{"compound": "a-InGaZnO4 cooled at a rate of 270 × 10¹² K/s", "system": "Ga atom (bonded to 4 O at 1.77 to 1.92 Å), defect-free, melt-quenched sample 5", "method": "HSE06 on r2SCAN geometries", "remark": "such values missed their lab check; a learned potential made the glass", "⁷¹Ga NMR quadrupolar coupling parameter C_Q [MHz]": 29.5}
{"compound": "non-crystalline In–Ga–Zn oxide with [In]:[Ga]:[Zn] = 1:2:1", "system": "Ga atom (bonded to 4 O; 2.64 Å from the defect) at an O vacancy (charge +2; the missing O was bonded to 2 In and 1 Ga; nearest metals In at 2.4 Å, Ga at 2.6 Å, Ga at 2.8 Å, In at 3.0 Å and Ga at 3.2 Å)", "method": "r2SCAN", "remark": "such values missed their lab check; a learned potential made the glass", "⁷¹Ga NMR quadrupolar coupling parameter C_Q [MHz]": 20.4, "ηQ": 0.40}